First-principles data

At the DD-PBE0 on HSE06 geometries level, Ba on Hf's site next to Ta on Hf's site in monoclinic HfO2 (P21/c) (charge 0, spin 1/2, about C1 symmetry) (remark: this charge is never the stable one) shows a summed spin population Σρ(Ba) of 0.02 electrons, a summed spin population Σρ(Hf) of -0.03 electrons, a summed spin population Σρ(O) of 1.00 electrons and a summed spin population Σρ(Ta) of 0.00 electrons.
According to r2SCAN+rVV10, (001)-oriented polar orthorhombic Hf0.5Zr0.5O2 (space group Pca2_1) between short-circuited (110)-oriented molybdenum electrodes (8-cation-plane film, ordered cation arrangement, bcc Mo electrodes strained in-plane to match the film, sharp interfaces, single domain, P referenced to the cubic fluorite phase and pointing up, O interstitial between cation planes 7 and 8 counted from the bottom, 1 per 79 Å², charge-neutral supercell) (remark: not checked against measurements; the defect may be spread over several sites) has a formation energy of the added O, relative to O2 at 0 K, uncorrected of -3.21 eV, a defect-induced Bader electron gain of the bottom electrode's own atoms of -0.06, an electron donation from the defect to the top electrode (TE) atoms by Bader partitioning of -0.47 and a Bader charge of the added O of -1.31 e.
At the rev-vdW-DF2 level, Cl on N's site beside Cl on N's site in free-standing monolayer h-BN (remark: the conduction band edge is a weakly bound state; such values missed their lab check) shows a donor ionization energy (0/+) of 5.10 eV.
At the HSE06 on r2SCAN geometries level, an O atom (neighbours Ga at 1.86 Å (which has 3 O), In at 2.13 Å (5 O), In at 2.21 Å (5 O); 1.88 Å from the defect) at an O vacancy with one H 3.6 Å away (charge -1; as H on metal; the missing O was bonded to 3 In and 1 Ga; the metals nearest to the vacant site are Ga at 1.3 Å, In at 1.7 Å, In at 2.6 Å, In at 2.6 Å and In at 3.7 Å) in amorphous In-Ga mixed oxide with a molar In-to-Ga ratio of 3:1 (remark: such values missed their lab check; a learned potential made the glass; metals trap two of the electrons, and in HSE06 such forms are almost never as stable as charge +1; the sign means little, as η is near 1) shows a C_Q(¹⁷O) of 4.14 MHz and a quadrupolar asymmetry of 0.89.